First-principles data

Q: What does r2SCAN+U give for monoclinic manganese gallium iridium oxide (MnGaIrO6) [C2/c, #15]?
A: The modulus of rigidity (G) is 84.7 GPa, the modulus of elasticity in tension is 214 GPa, the Poisson's ratio (μ) is 0.26, the theoretical density is 7.39 g/cm³, the bulk modulus −V(∂P/∂V) is 133 GPa and the universal elastic anisotropy index is 0.74.

Task: estimate the r2SCAN result for monoclinic Ba3Ag4Zn2 intermetallic [C2/m, #12].
Answer: modulus of rigidity (G) 11.8 GPa, modulus of elasticity in tension 31.8 GPa, Poisson's ratio (μ) 0.35, theoretical density 6.14 g/cm³, bulk modulus −V(∂P/∂V) 33.5 GPa and universal elastic anisotropy index 0.22

Q: What does r2SCAN+rVV10 give for monoclinic C12H8Cl2N2 [P2_1/c, #14]?
A: The modulus of rigidity (G) is 4.2 GPa, the modulus of elasticity in tension is 11.3 GPa, the Poisson's ratio (μ) is 0.34, the theoretical density is 1.60 g/cm³, the bulk modulus −V(∂P/∂V) is 11.6 GPa and the universal elastic anisotropy index is 11.

Q: What does r2SCAN+rVV10 give for monoclinic C2H4NaO6P [P2/c, #13]?
A: The modulus of rigidity (G) is 16.6 GPa, the modulus of elasticity in tension is 40.9 GPa, the Poisson's ratio (μ) is 0.23, the theoretical density is 2.10 g/cm³, the bulk modulus −V(∂P/∂V) is 23.8 GPa and the universal elastic anisotropy index is 1.4.